DFT results

| compound | space group | system | lab value | method | remark | result |
|---|---|---|---|---|---|---|
| orthorhombic Cu2CdSnSe4 | #42 | - | Cu2CdSnSe4 (tetragonal, I-42m): density 5.75 g/cm³ (experimental density) | r²SCAN | - | density 5.691 g/cm³; mean distance to the nearest neighbour 2.472 Å |
| orthorhombic TiWRu3Co2Ni | #24 | at 2 GPa | - | BEEF-vdW | - | volume 13 Å³/atom |
| monoclinic CsAlSe2 | #15 | - | - | r²SCAN | - | transverse speed of sound in a polycrystal 1.395 km/s; elastic Debye temperature 141.9 K |
| tetragonal CsBaP | #129 | - | - | r²SCAN | - | elastic constant C33 30.39 GPa; elastic constant C44 2.25 GPa; Poisson's ratio (Hill average) 0.345 |
| tetragonal CaTa2O6 | #123 | - | - | MACE-MPA-0 (machine-learned potential) | - | formation energy -3.2 eV/atom |
| rhombohedral TaCrW2C3 | #160 | at 9 GPa | - | r²SCAN | - | volume 11 Å³/atom |
| tetragonal Mn4Ni5 | #139 | +1.5% biaxial strain in the (001) plane | - | PBEsol | not the ground state | strain normal to the (001) plane -1.787 % |
| monoclinic LiCuGa2Se2S2 | #5 | - | - | PET-OMAD-S+D3(BJ) (machine-learned potential) | - | volume 20 Å³/atom |